1. neutral Br atom interacting with a neutral Ba atom in vacuum, lowest-energy electronic solution found, vs. two non-interacting atoms: scalar-relativistic CCSD(T) (remark: not checked against measurements) interatomic potential at 2 Å 4.045 eV, interatomic potential at 2.2 Å -0.345 eV, interatomic potential at 2.4 Å -2.560 eV
2. W(110) with adsorbed CF3COOH and no other surface species or termination layer, intact molecule, surface coverage 0.88 nm^-2: r2SCAN+rVV10 slab deformation energy 0.25 eV, adsorbate preparation energy 3.74 eV, interaction energy of the strained adsorbate and surface in the distortion/interaction analysis -6.49 eV, nonlocal dispersion contribution to the adsorption energy -0.47 eV
3. aqueous cleavage of the Si-O bond of Si(OH)3-OPO(OH)2 (a cluster model of phosphosilicate glass) by HF with H3O⁺, extra explicit H2O: 3, etchant: 1 mol/L, preassociated, mechanism: associative: DLPNO-CCSD(T)/CBS//B3LYP-D4 plus ωB97M-V/SMD solvation (remark: this method missed its lab check) ΔG(separated reactants → reactant complex) at 25 °C 10.6 kJ mol⁻¹, ΔG‡(TS1) relative to separated reactants (Si–F formation + 2 H transfers, 25 °C) 39.9 kJ mol⁻¹, G_rel of the 1st intermediate (adduct, T = 25 °C, referenced to separated reactants) -16.7 kJ mol⁻¹, Gibbs free energy of the second transition state (H transfer) relative to the separated reactants at 25 °C 1.9 kJ mol⁻¹, G(INT2, adduct) − G(separated reactants) at 25 °C -9.8 kJ mol⁻¹, ΔG(separated reactants → Si-O cleavage TS3) at 25 °C -1.0 kJ mol⁻¹
4. substrate-free ZrO2 film 6 cation layers thick, cut parallel to the (101) plane of the tetragonal P42/nmc crystal, surface cell repeated 1 by 2, nothing adsorbed, indexed using cell edges of 3.6, 3.6 and 5.2 Å: LDA on r2SCAN+rVV10 geometries (remark: not checked against measurements) surface formation energy (mean of both faces) 1.39 J m⁻², energy difference E − E_m (m: bulk monoclinic P21/c phase) 384.3 meV per cation, ΔE_bulk of the parent phase relative to the m-phase (P21/c) 54.7 meV per cation, vacuum-level difference ΔE_vac between the two sides (absolute value) 0.00 eV
5. gaseous TaCl3(NMe2)⁻, anion of: trichloro(dimethylamido)tantalum: ωB97M-V//ωB97X-D3(BJ) (remark: a ground state's spin is unsure; spin-contaminated) spin multiplicity of the ground state 1
6. monoclinic HfO2 in #14, Pd_Hf, spin state with total moment 0 μB for defect charge 0 and 1 μB for defect charge -1: r2SCAN + one-dimensional multiphonon theory with HSE06 coupling (remark: from an extrapolated curve; such values missed their lab check badly, and real capture can be far faster) direct NMP electron capture cross section, 300 K, charge state 0 2e-21 cm²
7. a-InGaZnO (In:Ga:Zn = 2:1:1), O atom (bonded to 2 In and 2 Zn at 1.90 to 2.21 Å), defect-free, melt-quenched sample 5: LAK on r2SCAN geometries (remark: such values missed their lab check; a learned potential made the glass) ¹⁷O QCC (C_Q) -1.01 MHz
8. beta-Si3N4, H_i-Mg_Si associate, charge -1, C1 symmetry, local vibrational mode: the 2nd highest of 3 found about its light atoms, a bend or wag of H across its bond to N: PBEsol at r2SCAN's lattice (remark: further local modes may be missing) ν_harm 1320 cm-1
9. the gas-phase dissociative ionization e⁻ + ZrFCl2 → ZrCl2 + F⁺ + 2 e⁻: CCSD(T)//ωB97X-D3(BJ) (remark: not checked against measurements) 0 K thermochemical threshold energy 24.20 eV
10. InGaZnO4 in #10, O_i-Ga_Zn associate, row-type Ga/Zn arrangement, net charge: -1, defect symmetry: C1: DFT (r2SCAN) (remark: further local modes may be missing) average distance between the defect O atom and 2 neighboring Ga atoms 1.811 angstrom, total magnetic moment (spin contribution) 0 Bohr magnetons
11. Br-atom loss on electron ionization of gaseous MoClBr3 (products: MoClBr2⁺ + Br + 2 e⁻): r2SCAN-D4//ωB97X-D3(BJ) (remark: not checked against measurements) 0 K thermochemical threshold energy 11.65 eV
12. aqueous-phase [TiF3(H2O)3], octahedral structure, 2S + 1 = 2: ωB97M-V/SMD//B3LYP-D4 with no outer waters lowest Ti–F WBI 0.56, largest Ti–F Wiberg bond order 0.63, minimum titanium–water Wiberg bond index 0.22, largest Ti–O(water) Wiberg bond index 0.30
13. zircon-type ZrSiO4, Bi_Zr: r2SCAN with HSE06 band edges (remark: this method missed its lab check on levels) no-phonon line energy for electron trapping by the defect in charge state 0 4.36 eV, reorganisation energy λ for electron capture by a centre of charge 0 0.88 eV, average vibrational quantum for electron capture by a centre of charge 0 91 meV, lower bound on the electron–phonon coupling strength (Huang–Rhys S) for electron capture at defect charge 0 9.7, configuration-coordinate crossing-point barrier for electron capture by the 0 charge state 3.43 eV, emission FWHM at 300 K for electron capture in charge state 0 0.69 eV
14. MFM capacitor at 0 V (ferroelectric: tetragonal P4mm PbTiO3 (001), both electrodes: V (001)), 16 cation planes thick, ending in TiO2 below and PbO above, bcc V strained to fit the film, abrupt single-domain model, polarized away from the top interface: HSE06 band edges on the r2SCAN+rVV10 line-up (remark: this method missed its lab check; the electrode is strained by up to 7.9%; sensitive to the k-mesh; carriers spilled into the film in r2SCAN+rVV10, so barriers and fields reflect a pinned band edge, not the interface) electron SBH at the interface on the tail side of the polarization vector 0.47 eV, Φ_n (P pointing toward the interface) 0.20 eV, hole SBH at the interface on the tail side of the polarization vector 2.44 eV, depth of the valence-band maximum below the electrode Fermi level (P toward the interface) 2.71 eV
15. pre-reactive complex for the protonolysis reaction NbCl5 + H2O2 → Nb(OOH)Cl4 + HCl in the gas phase, calculated as a singlet: ωB97X-D3(BJ) r_H–Cl (bond formed during the reaction) 2.28 angstrom, H-Cl MBO (bond formed on reaction) 0.07
16. substitutional N at the O site in a-InGaZnO with In:Ga:Zn = 10:1:1, at an O site with original In–O bond lengths of 2.01, 2.12 and 2.14 Å, E_F at the CBM, referenced to ½N2 and ½O2: DD-PBE0 (remark: a learned potential made the glass; not checked against measurements, and a related check on crystals missed; one site in one model) defect formation energy, q = +1 5.55 eV, defect formation energy, q = -1 4.13 eV